Calculated properties

compound, space group, method, sizes of the largest moments within atomic spheres (Hg) [μB], sizes of the largest moments within atomic spheres (F) [μB]
Cs3Hg2F9, P-3m1, HSE06 hybrid DFT, 0.27, 0.23